When an ultrathin sheet of monoclinic SnPt2S2Se4 [#5] (2L) is calculated with r²SCAN+D3(BJ), the ionization potential is 6.01 eV.